{"compound": "K₂Bi₈Se₁₃", "space_group": "P1̄", "method": "r²SCAN", "lattice constant a [Å]": 4.190, "lattice constant b [Å]": 12.29, "lattice constant c [Å]": 13.90}
{"compound": "Sr₂ZnPAs", "space_group": "Cmc2₁", "method": "HSE", "lattice constant a [Å]": 4.264, "lattice constant b [Å]": 16.22, "lattice constant c [Å]": 7.621, "density [g/cm³]": 4.367, "mean distance to the nearest neighbour [Å]": 2.732, "shortest distance between two atoms [Å]": 2.484}
{"compound": "Ga₅Al₃P₈", "space_group": "Cm", "system": "N incorporated on the P sublattice (site 4 of 8), 1 in 16", "method": "r²SCAN", "lattice constant a [Å]": 24.96, "lattice constant b [Å]": 3.826, "lattice constant c [Å]": 6.618, "mean distance from the doped site to its 4 nearest neighbours [Å]": 2.061, "change in volume per atom [%]": -3.432}
{"compound": "Mg2C3", "space_group": "Pnnm", "system": "Fe substituting for Mg, 1 in 16", "method": "HSE", "lattice constant a [Å]": 5.259, "lattice constant b [Å]": 6.391, "lattice constant c [Å]": 3.709, "mean distance from the doped site to its 5 nearest neighbours [Å]": 2.238, "change in volume per atom [%]": -0.544}
{"compound": "δ-Cr", "system": "substitutional Co dopant (12-fold site), 1 in 32", "method": "r²SCAN", "lattice constant a [Å]": 4.501, "mean distance from the doped site to its 12 nearest neighbours [Å]": 2.510, "change in volume per atom [%]": -0.520}
{"compound": "YFe₂Ga₂C", "space_group": "P4/mmm", "system": "Lu incorporated on the Y sublattice, 1 in 4", "method": "r²SCAN", "lattice constant a [Å]": 3.826, "lattice constant c [Å]": 5.481, "mean distance from the doped site to its 18 nearest neighbours [Å]": 3.108, "change in volume per atom [%]": -0.628}
{"compound": "CuMn5S8", "space_group": "I-4m2", "system": "Al substituting for Mn (4-fold site), 1 in 10", "method": "GGA-PBEsol", "lattice constant a [Å]": 6.761, "lattice constant c [Å]": 9.561, "mean distance from the doped site to its 4 nearest neighbours [Å]": 2.253, "change in volume per atom [%]": 0.732}
{"compound": "Mg₂CdZnTe₄", "space_group": "Amm2", "system": "Cu incorporated on the Cd sublattice, 1 in 4", "method": "r²SCAN", "lattice constant a [Å]": 4.470, "lattice constant b [Å]": 8.976, "lattice constant c [Å]": 12.83, "mean distance from the doped site to its 4 nearest neighbours [Å]": 2.600, "change in volume per atom [%]": -1.962}
{"compound": "WInO4", "space_group": "P21/c", "method": "r²SCAN", "lattice constant a [Å]": 5.716, "lattice constant b [Å]": 4.756, "lattice constant c [Å]": 5.696, "density [g/cm³]": 8.319, "mean distance to the nearest neighbour [Å]": 1.971, "β of the conventional cell [°]": 110.8}
{"compound": "CaSnO₃", "space_group": "R3̄", "system": "Si incorporated on the Sn sublattice, 1 in 8", "method": "r²SCAN", "lattice constant a [Å]": 5.433, "lattice constant c [Å]": 15.28, "mean distance from the doped site to its 6 nearest neighbours [Å]": 1.845, "change in volume per atom [%]": -2.635}
{"compound": "Sr2Bi2O5", "space_group": "P21/c", "method": "r²SCAN", "lattice constant a [Å]": 7.175, "lattice constant b [Å]": 7.033, "lattice constant c [Å]": 6.306}
{"compound": "L12 Fe₃Pt", "system": "Nb incorporated on the Pt sublattice, 1 in 8", "method": "GGA-PBEsol", "lattice constant a [Å]": 3.669, "mean distance from the doped site to its 12 nearest neighbours [Å]": 2.605, "change in volume per atom [%]": -0.388}